First-principles data

formula & symmetry & case & method & density of states within about 0.4 eV of the Fermi energy [states/eV per atom] \\
\hline
MgCu2-type SrAl2 & Fd-3m & Ba substituting for Sr, 6.25% Ba & DFT (PBEsol) & 0.505 \\